At the rev-vdW-DF2 level, Mo(N(CH3)2)4 adsorbed on Mo(110) precovered with 11.4 H per nm² (A = 1.75 nm²) shows a shortest Mo_ads–Mo_surf distance of 2.73 Å, a nearest-neighbour N_ads–Mo_surf distance of 2.21 Å, a longest Mo–N bond in the adsorbed species of 2.12 Å and a longest C–N bond in the adsorbed species of 1.48 Å.
According to rev-vdW-DF2, Mo(H2O)N adsorbed on the Mo/N-terminated (001) surface of β-Mo2N has a shortest Mo_ads–Mo_surf distance of 2.43 Å, a nearest-neighbour N_ads–Mo_surf distance of 2.08 Å, a d_Mo–N of the adsorbed species of 1.83 Å, a d_Mo–O of the adsorbed species of 2.23 Å and a d_O–H of the adsorbed species of 0.98 Å.